DFT results

crystal	space group	method	remark	result
TaSn2YN4	P3m1	r2SCAN+rVV10	the magnetic order is undecided	net magnetization 0.04 μB/atom
CuRh2O3	P3m1	r2SCAN+U	-	ΔHf -0.62 eV atom⁻¹
Ag2HfO3	P63	DFT-r2SCAN	-	net magnetization 0.00 μB/atom
(01-12) Ni13Li11O32 surface	R32	DFT-r2SCAN	-	surface energy 1.55 J/m^2